r2SCAN + spin-orbit coupling predicts that Cs₂SnSbH [P2₁/m] has a r2SCAN band gap with spin-orbit coupling of 0.74 eV.